## tetragonal Ti₃VO₈ in P4̄m2, no. 115, -1.6% uniaxial strain parallel to [001]
DFT (PBE) results
a: 3.804 Å
unit-cell edge length c: 9.477 Å
mass density: 3.905 g/cm³
mean NN distance: 1.940 Å
d_min(Ti–first shell): 1.943 Å
distance from Ti to its farthest first-shell neighbor: 2.013 Å